| Crystal | Symmetry | Case | Theory | E_f [eV] |
|---|---|---|---|---|
| CrV3O6 | P1, no. 1 | neutral vanadium monovacancy (v_{V}), in the vanadium-rich limit | r²SCAN+U | 4.0 |